rev-vdW-DF2 gives solid Ca(C13H25N2)2 (C13H25N2 has SMILES CC(=CC(C)=NC(C)(C)C)[N-]C(C)(C)C) (molecular crystal, P21/c symmetry, primitive-cell Z = 4, hypothetical structure with the Sr analogue as template) (remark: this method missed its lab check on differences between like compounds; this functional's sublimation energies depend on the pseudopotentials) an E_sub (no ZPE or thermal corrections) of 146.9 kJ mol⁻¹, a latent heat of sublimation at 298 K, estimated by subtracting 2RT from the static energy of 141.9 kJ mol⁻¹, an E(unrelaxed isolated molecule) − E(crystal per molecule) of 154.3 kJ mol⁻¹ and an intramolecular energy change on going from the crystal conformation to the relaxed gas-phase conformation of -7.4 kJ mol⁻¹.

rev-vdW-DF2 predicts that solid Dy(C10H10F7O2)3(phen) (C10H10F7O2 has SMILES CC(C)(C)C(=O)C=C([O-])C(F)(F)C(F)(F)C(F)(F)F) (molecular crystal, space group P21/c, 4 formula units per primitive cell) (remark: this method missed its lab check on differences between like compounds; this functional's sublimation energies depend on the pseudopotentials) has an E_sub (no ZPE or thermal corrections) of 197.1 kJ mol⁻¹, a latent heat of sublimation at 298 K, estimated by subtracting 2RT from the static energy of 192.2 kJ mol⁻¹, an E(unrelaxed isolated molecule) − E(crystal per molecule) of 220.9 kJ mol⁻¹ and an intramolecular energy change on going from the crystal conformation to the relaxed gas-phase conformation of -23.7 kJ mol⁻¹.